Simulation summary

1. K2Sc2US6 in C2/m, No. 12: r2SCAN+rVV10 principal EFG component Vzz at the K site -2.05 ×10²¹ V/m², ηQ(K) 0.02, K quadrupolar coupling constant CQ (absolute value) 2.99 MHz, frequency of the uppermost K NQR line 1.49 MHz, principal EFG component Vzz at the Sc site 0.49 ×10²¹ V/m², ηQ(Sc) 0.32
2. CaPuO2(SeO3)2 in P-1: r2SCAN shifted to the HSE06 gap n at 589 nm along the indicatrix axis 22° from the crystallographic c axis 1.94, principal refractive index at 589 nm (17° from a) 1.99, refractive index n at 21° from [010] (λ = 589 nm) 2.06
3. Cs3Hg2Br5Cl2 in I4/mmm, No. 139: r2SCAN with spin–orbit coupling spin-orbit-induced spin splitting in the valence band 0.00 meV, spin-splitting coefficient αVB 0.00 eV Å, conduction-electron spin splitting 0.00 meV, conduction-band spin-splitting coefficient α 0.00 eV Å
4. C30H24O4P2 in P-1, No. 2: r2SCAN+rVV10 computed E_gap 3.98 eV
5. LiRh2Ge in Fm-3m: DFT (r2SCAN) computed E_gap 0.00 eV
6. Tl3BS4 in C2, No. 5: r2SCAN+rVV10 effective mass mn* for electrons 14° away from the a axis 0.31 mₑ, conduction-band effective mass along b 0.46 mₑ, electron effective mass at 14° from c* 0.99 mₑ
7. CaBi2TiO6 in R3, No. 146: DFT (r2SCAN) per-atom electron population of the occupied O(2p) states 5.0, occupied O 2p band center relative to the valence band maximum -2.38 eV
8. MgCu8Ga3 in P3m1: DFT (r2SCAN) CIELAB lightness L* 89, CIELAB a* 0.00, b* (CIELAB color) 6, CIE 1976 a,b chroma 6
9. Ba2Hg3Sn in Cm, No. 8: DFT (r2SCAN) per-atom electron population of the occupied Ba(5p) states 6.0, centroid of the occupied Ba 5p PDOS (EF = 0) -14.28 eV, per-atom electron population of the occupied Hg(5d) states 10, centroid of the occupied Hg 5d PDOS (EF = 0) -7.60 eV, per-atom electron population of the occupied Sn(5s) states 1.8, centroid of the occupied Sn 5s PDOS (EF = 0) -7.06 eV
10. Sc2ZrIn3 in P4/mmm, No. 123: DFT (r2SCAN) per-atom electron population of the occupied In(5p) states 2.4, centroid of the occupied In 5p PDOS (EF = 0) -2.62 eV
11. NiPd2Pt5 in I4/mmm, No. 139: DFT (r2SCAN) magnetic moment on the nickel atom 1.21 μ_B, magnetic moment on the palladium atom 0.14 μ_B
12. Ba2Zn2P3 in C2/m, No. 12: r2SCAN+rVV10 elastic shear modulus 36.2 GPa, Young's modulus E 88.7 GPa, Poisson's ratio σ 0.22, mass per unit volume 4.89 g cm⁻³, bulk modulus of elasticity 53.2 GPa, universal elastic anisotropy (AU) 0.25